DFT results

According to r2SCAN molecular dynamics, the recoil ejection of AlCl from the surface of initially bare Al(100), then modified (added Cl: 12.6 per nm²) (kick along the outward normal to the group fragment of 1 Al and 1 Cl as a whole with ligands that it shared with its neighbours, which has 4 Al-Al and 1 Cl-Al bonds to the surface and whose Al lies 3.74 Å below the highest atom, 1.27 nm² cell at 0 K, one trajectory after a recoil of 5.922 eV) has a force pulling the fragment of 1 Al and 1 Cl back (at 113.7 fs) of 0.82 eV/Å, a force pulling the fragment of 1 Al and 1 Cl back (at 135.8 fs) of 0.74 eV/Å, a force pulling the fragment of 1 Al and 1 Cl back (at 161.96 fs) of 1.18 eV/Å, a force pulling the fragment of 1 Al and 1 Cl back (at 200.39 fs) of 0.58 eV/Å and a force pulling the fragment of 1 Al and 1 Cl back (at 247.09 fs) of 0.06 eV/Å.